formula, case, method, remark, transition-state energy (relative to the separated reactants) [eV], activation barrier (from the adsorbed state) [eV]
amorphous SiO₂ with 4.1 OH per 100 Å² of surface, "reaction O-H* + Mo(NtBu)2(NMe2)2 → O-Mo(NtBu)2(NMe2)* + HNMe2 (Mo(NtBu)2(NMe2)2 = bis(tert-butylimido)bis(dimethylamido)molybdenum) at a full inhibitor layer of acetic acid (bound by AcOH + OH* → C2H3O2* + H2O; 3.4 per nm²), 1.45 nm² supercell", r²SCAN+rVV10, not checked against measurements; an unconfirmed saddle; one patch of a glass that a learned potential made; the slab has a lower form, -0.28, 0.60